breaking of the Y-O bond in a cluster model of Y$_{2}$O$_{3}$, Y(OH)$_{2}$(H$_{2}$O)-OY(OH)$_{2}$(H$_{2}$O), on reaction with HF$_{2}$⁻ in the aqueous phase, 3 added explicit waters, c(etchant) = 1 mol/L, via initial addition of the new group to the metal
functional: ωB97M-V/SMD//B3LYP-D4
remark: this method missed its lab check; the change with temperature is unreliable; the metal has fewer neighbors than in many solids, so may react far more easily than its film; the metal may hold too few waters; ωB97M-V's barriers on metals are below measured ones; forms with a further bridge, which can be much lower, were left out
maximum Gibbs energy rise from the reactants or any minimum to a later transition state at 80 °C: 40.7 kJ mol⁻¹
log10(k$_{Eyring}$/s⁻¹) per bond at 80 °C with 1 mol/L etchant: 6.8

the aqueous cleavage of the Hf-O bond of HfF3-OSi(OH)3 (a cluster model of a silicate of Hf) by OH⁻, 3 further explicit waters, etchant at 1 mol/L, hydrolysis
functional: ωB97M-V/SMD//B3LYP-D4
remark: this method missed its lab check; the change with temperature is unreliable; the metal has fewer neighbors than in many solids, so may react far more easily than its film; the metal may hold too few waters; ωB97M-V's barriers on metals are below measured ones; forms with a further bridge, which can be much lower, were left out
maximum Gibbs energy rise from the reactants or any minimum to a later transition state at 80 °C: 51.1 kJ mol⁻¹
log10(k$_{Eyring}$/s⁻¹) per bond at 80 °C with 1 mol/L etchant: 5.3